monoclinic SnGe<sub>5</sub>Se<sub>3</sub>Te<sub>2</sub>S [Cm] | DFT (r2SCAN) (remark: doubtful: it includes the strain energy of another functional's geometry) | ΔH<sub>f</sub>: -0.1 eV atom⁻¹
monoclinic ordered In<sub>0.6</sub>Al<sub>0.1</sub>Ga<sub>0.3</sub>P [C2] | GFN1-xTB (tight binding) | isotropic aggregate V<sub>P</sub>: 5.170 km/s | transverse wave speed c<sub>T</sub> in a polycrystalline solid: 2.697 km/s | Debye temperature Θ<sub>D</sub> from the average sound velocity: 309.4 K
orthorhombic LaIrAl<sub>2</sub> [Cmcm] | DFT (r2SCAN) | cell parameter a: 4.234 Å | unit-cell edge length b: 10.82 Å | unit-cell edge length c: 7.303 Å | ρ: 7.647 g/cc | average nearest-neighbour interatomic distance: 2.650 Å | minimum nearest-neighbour distance: 2.561 Å
hexagonal Co<sub>3</sub>Zn [P-6m2], neutral Zn-site vacancy (V<sub>Zn</sub>), 36-atom supercell, Zn-rich conditions | DFT (r2SCAN) (remark: doubtful) | defect formation enthalpy ΔH<sub>f</sub>: 1.2 eV
Nb6PtAg [Pm-3], Au substituting for Ag, 1 in 4 | hybrid DFT (HSE06) | substitution energy: -1.3 eV
tetragonal RuNi<sub>4</sub>Ga<sub>5</sub> [P4/mmm] | hybrid DFT (HSE06) (remark: doubtful: it includes the strain energy of another functional's geometry) | ΔH<sub>f</sub>: -0.5 eV atom⁻¹
orthorhombic TeO<sub>2</sub>(010) surface [Fdd2], 7.9 Å slab | HSEsol+SOC | calculated band-gap energy: 4.6 eV; vs measured: bulk TeO2 (amorphous): optical gap = 3.44 eV
monoclinic ordered MoP<sub>1.5</sub>As<sub>0.5</sub> [Cm] | hybrid DFT (HSE06) | calculated band-gap energy: 0.0 eV
Nb2CrFe3 [R-3m], neutral Fe vacancy, 24-atom cell, from the pure elements | DFT (r2SCAN) (remark: doubtful: the cells may be in different spin or electronic states, so their differences needn't come from the stated change) | defect formation enthalpy ΔH<sub>f</sub>: -0.6 eV
tetragonal GaAl<sub>5</sub>P<sub>6</sub> [P-4m2], neutral P-site vacancy (V<sub>P</sub>) (site 2 of 3), 48-atom host supercell | DFT-LDA (remark: doubtful: the moment doesn't fit the electron count, so bands are partly filled on this k-mesh) | M<sub>tot</sub> per cell: 0.779 μB | largest atomic spin magnetic moment: 0.039 μB
monoclinic BaIrCu(100) surface [C2/m], 5.3 Å slab | rVV10 | electronic density of states near the Fermi level (within about 0.2 eV): 0.460 states/eV per atom
orthorhombic ZnGa<sub>2</sub>SnN<sub>4</sub> [Pmm2] | r2SCAN+rVV10 | calculated width of the largest electronic gap close to E<sub>F</sub>: 0.202 eV | calculated electronic gap between occupied and empty levels: 0.202 eV